Simulation summary

formula, symmetry, functional, mean V-site bond distance (CN = 13) [Å]
monoclinic Nb3VPt4Si4, "Pm, No. 6", r2SCAN, 2.879